DFT results

At the G0W0 from r2SCAN (with r2SCAN's spin-orbit coupling added) level, GaPO4 in P6222 shows a smallest direct bandgap in single-shot GW (G₀W₀) with spin–orbit effects of 8.44 eV and a calculated G₀W₀+SOC gap difference Eg(direct) − Eg(fundamental) of 0.09 eV.

At the G0W0 from r2SCAN (with r2SCAN's spin-orbit coupling added) level, ordered ZnSe0.25S0.75 in P-43m shows a smallest direct bandgap in single-shot GW (G₀W₀) with spin–orbit effects of 3.30 eV and a calculated G₀W₀+SOC gap difference Eg(direct) − Eg(fundamental) of 0.00 eV.

According to G0W0 from r2SCAN, Ca6TiO8 in Fm-3m has a smallest direct bandgap in single-shot GW (G₀W₀) with spin–orbit effects of 6.07 eV and a calculated G₀W₀+SOC gap difference Eg(direct) − Eg(fundamental) of 0.00 eV.

At the G0W0 from r2SCAN level, t-aluminium fluoride shows a smallest direct bandgap in single-shot GW (G₀W₀) with spin–orbit effects of 13.30 eV and a calculated G₀W₀+SOC gap difference Eg(direct) − Eg(fundamental) of 0.00 eV.

At the G0W0 from r2SCAN (with r2SCAN's spin-orbit coupling added) level, ordered Ba3Sb0.5P1.5 in P2_1/m shows a smallest direct bandgap in single-shot GW (G₀W₀) with spin–orbit effects of 1.37 eV and a calculated G₀W₀+SOC gap difference Eg(direct) − Eg(fundamental) of 0.00 eV.

At the G0W0 from r2SCAN (with r2SCAN's spin-orbit coupling added) level, InPO4 in P6222 shows a smallest direct bandgap in single-shot GW (G₀W₀) with spin–orbit effects of 6.88 eV and a calculated G₀W₀+SOC gap difference Eg(direct) − Eg(fundamental) of 0.16 eV.

According to G0W0 from r2SCAN (with r2SCAN's spin-orbit coupling added), BaPbF4 in P4/mmm has a smallest direct bandgap in single-shot GW (G₀W₀) with spin–orbit effects of 7.52 eV and a calculated G₀W₀+SOC gap difference Eg(direct) − Eg(fundamental) of 1.05 eV.

At the G0W0 from r2SCAN (with r2SCAN's spin-orbit coupling added) level, Ca2Ga2Se2S3 in P-3m1 shows a smallest direct bandgap in single-shot GW (G₀W₀) with spin–orbit effects of 2.37 eV and a calculated G₀W₀+SOC gap difference Eg(direct) − Eg(fundamental) of 0.00 eV.